{"formula": "aqueous oxidation of the Si-Ge bond of SiH-Ge at a corner of a ten-atom cage cut from silicon and capped with H, as on a (111) face, with Si elsewhere (a cluster model of SiGe) by peracetic acid", "case": "3 additional explicit water molecules, 1 M etchant, single-step oxidation", "xc": "ωB97M-V/SMD//B3LYP-D4", "remark": "this method missed its lab check; ωB97M-V's barriers for Ge and SiGe are far above those from measured etch rates", "Gibbs energy barrier at 25 °C (largest rise from the reactants or any minimum reached first) [kJ/mol]": 120.3, "log10 of the Eyring rate per bond in s⁻¹ (25 °C, 1 mol/L of etchant)": -8.3, "log10 of the second-order Eyring rate constant per bond in L mol⁻¹ s⁻¹ (25 °C, dilute limit)": -8.3}
{"formula": "aqueous-phase hydrolysis of the Ge-Si linkage by water in the Ge(OH)F2-SiH3 cluster representing SiGe", "case": "associative route in pure H₂O, 3 explicit waters in addition to the reactants", "xc": "r2SCAN-D4/SMD//B3LYP-D4", "remark": "this method missed its lab check; ωB97M-V's barriers for Ge and SiGe are far above those from measured etch rates", "Gibbs energy barrier at 25 °C (largest rise from the reactants or any minimum reached first) [kJ/mol]": 162.3, "log10 of the Eyring rate per bond in s⁻¹ (25 °C, in pure water)": -15.6}
{"formula": "reaction of Si(OH)3-OH with water, assisted by HF, that cleaves its Si-O bond in aqueous solution", "case": "3 extra explicit H2O, [etchant] = 1 M, associative pathway", "xc": "r2SCAN-D4/SMD//B3LYP-D4", "remark": "this method missed its lab check", "Gibbs energy barrier at 25 °C (largest rise from the reactants or any minimum reached first) [kJ/mol]": 71.3, "log10 of the Eyring rate per bond in s⁻¹ (25 °C, 1 mol/L of etchant)": 0.3}
{"formula": "the aqueous cleavage of the Si-O bond of SiF3-OSiH3 (a cluster model of SiO2) by H3PO4", "case": "no further explicit waters, etchant at 1 mol/L, associative path", "xc": "ωB97M-V/SMD//B3LYP-D4", "remark": "this method missed its lab check", "Gibbs energy barrier at 25 °C (largest rise from the reactants or any minimum reached first) [kJ/mol]": 56.0, "log10 of the Eyring rate per bond in s⁻¹ (25 °C, 1 mol/L of etchant)": 3.0, "log10 of the second-order Eyring rate constant per bond in L mol⁻¹ s⁻¹ (25 °C, dilute limit)": 3.0}
{"formula": "Si-N bond breaking by acid hydrolysis (H3O⁺ in water, Si3N4 cluster model Si(NH2)2(OH)-NHSiH3)", "case": "1 further explicit water, [etchant] = 1 M, associative path, not the lowest found", "xc": "PBE0-D3(BJ)/SMD//B3LYP-D4", "remark": "this method missed its lab check; with so few waters the barrier may be far off; ωB97M-V's Si-N barriers are far below those from measured etch rates", "Gibbs energy barrier at 25 °C (largest rise from the reactants or any minimum reached first) [kJ/mol]": 92.3}
{"formula": "wet-etch step in which H3PO4 in water breaks the Ta-O bond of the Ta2O5 cluster model TaO(OH)2-OTaO(OH)2", "case": "microsolvated by 6 extra waters, 1 mol/L etchant, metal binds the entering ligand first", "xc": "PBE0-D3(BJ)/SMD//B3LYP-D4", "remark": "this method missed its lab check; the metal has fewer neighbors than in many solids, so may react far more easily than its film; the metal may hold too few waters; ωB97M-V's barriers on metals are below measured ones; forms with a further bridge, which can be much lower, were left out", "Gibbs energy barrier at 25 °C (largest rise from the reactants or any minimum reached first) [kJ/mol]": 67.3, "log10 of the Eyring rate per bond in s⁻¹ (25 °C, 1 mol/L of etchant)": 1.0}
{"formula": "wet-etch reaction in which aqueous F⁻ breaks the Si-Si bond of silicon modeled as a SiH(SiH3)2-SiH3 cluster", "case": "4 extra explicit H2O, [etchant] = 1 M, associative pathway", "xc": "DLPNO-CCSD(T)/CBS//B3LYP-D4 plus ωB97M-V/SMD solvation", "remark": "this method missed its lab check", "Gibbs energy barrier at 25 °C (largest rise from the reactants or any minimum reached first) [kJ/mol]": 124.1, "log10 of the Eyring rate per bond in s⁻¹ (25 °C, 1 mol/L of etchant)": -9.0}
{"formula": "Ge–Si bond oxidation reaction between GeH(SiH3)2-SiH3 (cluster representation of SiGe) and the aqueous H2O2/HF system", "case": "cluster + 3 explicit waters, 1 mol dm⁻³ etchant as a preassociated complex, competing non-lowest path, single-step oxidation", "xc": "LC-ωPBE-D3(BJ)/SMD//B3LYP-D4", "remark": "this method missed its lab check; ωB97M-V's barriers for Ge and SiGe are far above those from measured etch rates", "Gibbs energy barrier at 25 °C (largest rise from the reactants or any minimum reached first) [kJ/mol]": 151.6}
{"formula": "Si nitride Si-N bond cleavage by H2PO4⁻ (Si(NH2)(OH)2-NHSiH3 cluster, aqueous phase)", "case": "3 extra explicit H2O, [etchant] = 1 M, associative pathway", "xc": "ωB97M-V/C-PCM//B3LYP-D4", "remark": "this method missed its lab check; probably overstates the barrier, as another protonated group would leave first; ωB97M-V's Si-N barriers are far below those from measured etch rates", "Gibbs energy barrier at 25 °C (largest rise from the reactants or any minimum reached first) [kJ/mol]": 46.2, "log10 of the Eyring rate per bond in s⁻¹ (25 °C, 1 mol/L of etchant)": 4.7}
{"formula": "wet-chemical oxidation by H2SO5 of the Si-C bond of Si(OH)2F-CH2SiH3, a molecular cluster representing SiC or SiCO, in water", "case": "nonconcerted oxidation, 3 additional explicit H₂O, 1 M preformed etchant complex", "xc": "r2SCAN-D4/SMD//B3LYP-D4", "remark": "this method missed its lab check", "Gibbs energy barrier at 25 °C (largest rise from the reactants or any minimum reached first) [kJ/mol]": 80.9, "log10 of the Eyring rate per bond in s⁻¹ (25 °C, 1 mol/L of preassociated etchant)": -1.4}
{"formula": "aqueous cleavage of the Si-Si bond of SiH(OH)-SiH2 in the ring SiH(OH)(SiH2)5 (a cluster model of amorphous silicon) by water", "case": "extra explicit H2O: 3, medium: pure water, path: associative, not the lowest found", "xc": "ωB97M-V/C-PCM//B3LYP-D4", "remark": "this method missed its lab check; the vibrations don't confirm a saddle", "Gibbs energy barrier at 25 °C (largest rise from the reactants or any minimum reached first) [kJ/mol]": 102.1}
{"formula": "aqueous acid attack by H3O⁺ on cluster-modeled SiO2 (SiF3-OSi(OH)3) with hydrolytic Si-O bond rupture", "case": "no further explicit waters, etchant at 1 mol/L, associative path", "xc": "DLPNO-CCSD(T)/CBS//B3LYP-D4 plus ωB97M-V/SMD solvation", "remark": "this method missed its lab check; with so few waters the barrier may be far off", "Gibbs energy barrier at 25 °C (largest rise from the reactants or any minimum reached first) [kJ/mol]": 117.0, "log10 of the Eyring rate per bond in s⁻¹ (25 °C, 1 mol/L of etchant)": -7.7}
{"formula": "the aqueous cleavage of the Si-O bond of Si-OH at a corner of the cage Si4O6, whose other corners bear H (a cluster model of SiO2) by HF2⁻", "case": "3 further explicit waters, etchant at 1 mol/L, an alternative to the lowest path found, associative path", "xc": "r2SCAN-D4/SMD//B3LYP-D4", "remark": "this method missed its lab check", "Gibbs energy barrier at 25 °C (largest rise from the reactants or any minimum reached first) [kJ/mol]": 29.6}
{"formula": "H3O⁺-promoted acid hydrolysis of the Si-Cl bond of the halogen-etched Si model cluster Si(SiH3)3-Cl in water", "case": "1 further explicit water, etchant at 1 mol/L, direct path with no adduct", "xc": "DLPNO-CCSD(T)/CBS//B3LYP-D4 plus ωB97M-V/SMD solvation", "remark": "this method missed its lab check; rough, as its top isn't a saddle; with so few waters the barrier may be far off", "Gibbs energy barrier at 25 °C (largest rise from the reactants or any minimum reached first) [kJ/mol]": 123.1, "log10 of the Eyring rate per bond in s⁻¹ (25 °C, 1 mol/L of etchant)": -8.8}
{"formula": "aqueous-phase scission of the Si-O linkage by F⁻ in the Si(CH3)(OH)2-OSiH3 cluster representing a low-κ organosilicate dielectric", "case": "no further explicit waters, etchant at 1 mol/L, associative path", "xc": "ωB97M-V/SMD//B3LYP-D4", "remark": "this method missed its lab check; with so few waters the barrier may be far off", "Gibbs energy barrier at 25 °C (largest rise from the reactants or any minimum reached first) [kJ/mol]": 33.8, "log10 of the Eyring rate per bond in s⁻¹ (25 °C, 1 mol/L of etchant)": 6.9}
{"formula": "aqueous acid attack by H3O⁺ on cluster-modeled Sc2O3 (Sc(OH)2(H2O)-OSc(OH)2(H2O)) with hydrolytic Sc-O bond rupture", "case": "3 additional explicit water molecules, 1 M etchant, hydrolysis", "xc": "ωB97M-V/SMD//B3LYP-D4", "remark": "this method missed its lab check; the metal has fewer neighbors than in many solids, so may react far more easily than its film; the metal may hold too few waters; ωB97M-V's barriers on metals are below measured ones; forms with a further bridge, which can be much lower, were left out", "Gibbs energy barrier at 25 °C (largest rise from the reactants or any minimum reached first) [kJ/mol]": 49.9, "log10 of the Eyring rate per bond in s⁻¹ (25 °C, 1 mol/L of etchant)": 4.1}